Crystal  Symmetry  Theory  max. long-lived d moment (PM state) [Bohr magnetons]  Largest unscreened (instantaneous) d-shell local moment [Bohr magnetons]
Ti$_{3}$B$_{4}$  #71  PBEsol+DMFT  0.085  1.580